DFT results

Within r2SCAN, Nb2Mn3Al (space group P63/mmc) is found to have a crystal density of 7.06 g/cc, an energy above the lowest-energy combination of other phases of -13 meV per atom, a cohesive energy (E$_{coh}$) of 4.54 eV atom⁻¹ and a DOS at E$_{F}$ of 0.56 per eV per atom.

Hf$_{4}$Ni$_{3}$Rh (space group Pmm2) was studied in r2SCAN, where its crystal density equals 12.51 g/cc, its energy above the lowest-energy combination of other phases equals 21 meV per atom, its cohesive energy (E$_{coh}$) equals 6.20 eV atom⁻¹ and its DOS at E$_{F}$ equals 0.65 per eV per atom.

Within r2SCAN, PtBe2 (space group Fddd) is found to have a crystal density of 11.35 g/cc, an energy above the lowest-energy combination of other phases of -31 meV per atom, a cohesive energy (E$_{coh}$) of 5.07 eV atom⁻¹ and a DOS at E$_{F}$ of 0.14 per eV per atom.

PdCrF$_{6}$ (space group P-1) was studied in r2SCAN+U, where its crystal density equals 4.72 g/cc and its energy above the lowest-energy combination of other phases equals 42 meV per atom.

Mg$_{2}$TeS (space group I-42d) was studied in r2SCAN+rVV10, where its crystal density equals 3.16 g/cc, its energy above the lowest-energy combination of other phases equals 55 meV per atom and its cohesive energy (E$_{coh}$) equals 3.61 eV atom⁻¹.

Pd3Ge2 (space group Cmcm) was studied in r2SCAN, where its crystal density equals 9.75 g/cc, its energy above the lowest-energy combination of other phases equals 40 meV per atom, its cohesive energy (E$_{coh}$) equals 4.45 eV atom⁻¹ and its DOS at E$_{F}$ equals 0.29 per eV per atom.

Mn$_{3}$Pd$_{5}$ (space group Cmmm) was studied in r2SCAN, where its crystal density equals 9.75 g/cc, its energy above the lowest-energy combination of other phases equals 2 meV per atom, its cohesive energy (E$_{coh}$) equals 4.25 eV atom⁻¹ and its DOS at E$_{F}$ equals 0.29 per eV per atom.

Within r2SCAN+rVV10, Sr$_{2}$Mg(BO$_{3}$)$_{2}$ (space group C2/m) is found to have a crystal density of 4.29 g/cc, an energy above the lowest-energy combination of other phases of -35 meV per atom and a cohesive energy (E$_{coh}$) of 6.33 eV atom⁻¹.

W$_{2}$MoMn$_{3}$B$_{4}$ (space group Amm2) was studied in r2SCAN, where its crystal density equals 10.87 g/cc, its energy above the lowest-energy combination of other phases equals 18 meV per atom, its cohesive energy (E$_{coh}$) equals 6.02 eV atom⁻¹ and its DOS at E$_{F}$ equals 0.30 per eV per atom.

Within r2SCAN, YCo$_{3}$ (space group R-3m) is found to have a crystal density of 7.51 g/cc, an energy above the lowest-energy combination of other phases of 42 meV per atom, a cohesive energy (E$_{coh}$) of 4.66 eV atom⁻¹ and a DOS at E$_{F}$ of 0.88 per eV per atom.

LiMn$_{3}$Cl$_{8}$ (space group C2/m) was studied in r2SCAN+rVV10, where its crystal density equals 2.92 g/cc, its energy above the lowest-energy combination of other phases equals 5 meV per atom and its cohesive energy (E$_{coh}$) equals 3.52 eV atom⁻¹.

CuGa$_{2}$AsTe$_{2}$ (space group I-4m2) was studied in r2SCAN+rVV10, where its crystal density equals 5.81 g/cc, its energy above the lowest-energy combination of other phases equals 17 meV per atom and its cohesive energy (E$_{coh}$) equals 3.37 eV atom⁻¹.